Simulation summary

| compound | symmetry | case | measured | functional | remark | computed largest gap near EF [eV] | computed E_gap (HOMO-LUMO) [eV] |
|---|---|---|---|---|---|---|---|
| AlN | R-3m | neutral N vacancy, under +0.8% of biaxial strain in the (111) plane, 32-atom cell | undoped AlN (2H, P63mc): band gap = 6.2 eV (300 K) | vdW-DF | doubtful: the cell isn't fully relaxed | 3.241 | 0.000 |
| scandium tantalate (ScTaO4) | Pc | Nb dopant on a Ta site (Nb_Ta), site fraction 1/4 | - | GGA-PBE | - | 2.776 | 2.776 |
| CdZnTe2 | P-4m2 | - | - | PW91 | - | 1.054 | 1.054 |
| HfGe2TiO8 | Pmm2 | - | - | PBE+D3(BJ) | - | 2.066 | 2.066 |